DFT results

Formula  Symmetry  Theory  Result
Hf2S2SeTe  Pm, No. 6  rev-vdW-DF2  ΔEf -1.39 eV per atom
Bi4Sb2Se4S2Te3  P-1, No. 2  r2SCAN-L  theoretical band gap Eg 0.97 eV